Within r²SCAN+rVV10, hexagonal antiperovskite Ba3BiN is found to have a bulk modulus of 29 GPa.
Within r2SCAN meta-GGA, Sr2OI2 (Ibam, no. 72) is found to have a bulk modulus of 27 GPa.
KCuHfTe3 (Cmcm, no. 63) was studied in r²SCAN+rVV10, where its bulk modulus equals 32 GPa.
Within r2SCAN meta-GGA, HfZr3O (R3) is found to have a bulk modulus of 132 GPa.
Within r²SCAN+U, ABW-type CsFeSiO4 is found to have a bulk modulus of 44 GPa.
KLi2As (Pmmn, no. 59) was studied in r²SCAN+rVV10, where its bulk modulus equals 23 GPa.
Within r2SCAN meta-GGA, NaAg2 (Fd-3m, no. 227) is found to have a bulk modulus of 54 GPa.
Sc7W12MoO48 (P1, no. 1) was studied in r2SCAN meta-GGA, where its bulk modulus equals 37 GPa.